## K3Rh8Sb8 (No. 139)
r2SCAN+rVV10 results
net magnetic moment μ: 0.00 μB per atom